Q: What does HSE06 give for Mg2ZnO3 (space group P-3m1)?
A: The calculated widest DOS gap near the Fermi level E_F is 4.643 eV and the calculated energy of the lowest unoccupied state relative to the highest occupied state is 4.643 eV.

Q: What does GGA-PBEsol give for a Pb_Ca center in Bi1 Ca2 Nb1 O6 (space group Amm2) (on 1 of 8 sublattice sites)?
A: The calculated widest DOS gap near the Fermi level E_F is 3.008 eV and the calculated energy of the lowest unoccupied state relative to the highest occupied state is 3.008 eV.